Formula, Space group, Case, Theory, Remark, Result
MoSi₂, "I4/mmm, tetragonal", Ti_Si defect, RPBE, not checked against measurements, "formation energy relative to the most stable Ti site in the extreme Mo-rich limit, where a native defect has zero formation energy 0.00 eV; formation energy relative to the most stable Ti site in the extreme Si-rich limit, where a native defect has zero formation energy 5.19 eV; formation energy relative to the most stable Ti site, at the midpoint of the chemical potential range 1.18 eV"
NiAl, "Pm-3m, cubic", Ti_Al defect, PBEsol, not checked against measurements, "formation energy relative to the most stable Ti site in the extreme Ni-rich limit, where a native defect has zero formation energy 0.00 eV; formation energy relative to the most stable Ti site in the extreme Al-rich limit, where a native defect has zero formation energy 0.00 eV; formation energy relative to the most stable Ti site, at the midpoint of the chemical potential range 0.00 eV"